DFT results

HSE06@PBE gives niobia (Nb₂O₅) [Pmm2] (+4.5% (001) biaxial strain, out-of-plane dimension fixed) a calculated band gap of 2.99 eV. When unstrained Nb2O5 (phase not stated) is measured, the band gap is 3.48 eV.
GGA-PBEsol gives MgSiO3 [R32] a calculated band gap of 5.02 eV. Experiment gives MgSiO3 (enstatite, Pbca) a band gap of 8.8 eV (300 K, normal-incidence specular reflectance).